{"compound": "In3AlPNSb2", "space_group": "Pm", "method": "MACE-MPA-0 (machine-learned potential)", "remark": "doubtful: the cell and its end members may not have kept one structure", "mixing energy relative to In3AlP2Sb2 and In3AlN2Sb2 in the Pm structure [meV/atom]": 61.01}